* stillwellite-type BaBAsO5, neutral B interstitial (B_i), 24-site supercell, all Δμ = 0 relative to the elemental phases: revTPSS (remark: doubtful: it includes the strain energy of another functional's geometry) formation energy -0.22 eV
* Ru6WV [P-6m2], neutral vanadium-on-Ru antisite (site 1 of 2), 24-site supercell, all Δμ = 0 relative to the elemental phases: HSE06 (remark: doubtful: it includes the strain energy of another functional's geometry) formation energy -0.83 eV
* V2Zr4C3N3 [P3m1], neutral C monovacancy (v_C) (site 2 of 3), 36-site supercell, all Δμ = 0 relative to the elemental phases: LDA (remark: doubtful: it includes the strain energy of another functional's geometry) formation energy 1.40 eV
* MoW3 [C2/m], neutral Mo monovacancy (VMo), 32-atom supercell, Mo-rich conditions: r2SCAN formation energy 3.42 eV
* BiZrHf [I4mm], neutral Zr monovacancy (VZr), 27-site supercell, all Δμ = 0 relative to the elemental phases: rev-vdW-DF2 (remark: doubtful: it includes the strain energy of another functional's geometry) formation energy 1.81 eV
* Ga2Au6Sr [C2/m], neutral Au monovacancy (VAu) (9-fold site), 36-site supercell, all Δμ = 0 relative to the elemental phases: HSE06 (remark: doubtful: it includes the strain energy of another functional's geometry) formation energy 0.53 eV
* Zr2Hf3S9Se [P3m1], neutral S monovacancy (VS) (site 8 of 9), 45-site supercell, all Δμ = 0 relative to the elemental phases: r2SCAN+rVV10 (remark: doubtful: it includes the strain energy of another functional's geometry) formation energy 4.65 eV
* ZnHgCd2S4 [P-4m2], neutral Zn-on-Hg antisite (ZnHg), 32-site supercell, all Δμ = 0 relative to the elemental phases: PBEsol formation energy -1.23 eV
* RhAuCu14 [Amm2], neutral Au-on-Cu antisite (site 1 of 7), 48-atom cell, from the pure elements: SG4 (remark: doubtful: it includes the strain energy of another functional's geometry) formation energy -0.12 eV
* ZrCuBr6 [C2], neutral H at an interstitial site (H_i), 32-site supercell, all Δμ = 0 relative to the elemental phases: BEEF-vdW (remark: doubtful: it includes the strain energy of another functional's geometry) formation energy 0.05 eV
* PdSeO3, neutral Pd monovacancy (VPd) in a sheet, 40-site supercell, all Δμ = 0 relative to the elemental phases: HSE06 (remark: doubtful: it includes the strain energy of another functional's geometry) formation energy 4.05 eV
* Ag15In4Bi [P4/mmm], neutral Ag vacancy (site 2 of 6), 40-atom cell, from the pure elements: PBEsol formation energy 0.67 eV